We ran r2SCAN molecular dynamics on the recoil ejection of AlF from the surface of fluorinated α-Al2O3(0001), with 15.3 bridging F per nm², then modified (O replaced by 2 F: 2.2 per nm²) (kick along the outward normal to the group AlF as a whole, which has 4 Al-F bonds to the surface and whose Al lies 1.34 Å below the highest atom, 1.37 nm² cell at 0 K, one trajectory after a recoil of 13.36 eV, the departing fragment being the kicked atoms with any ligands that hung on them, less any that have broken away) and found that its backward pull on the departing fragment at 77.43 fs is 2.13 eV/Å, its backward pull on the departing fragment at 97.37 fs is 0.09 eV/Å and its backward pull on the departing fragment at 118.1 fs is 1.44 eV/Å.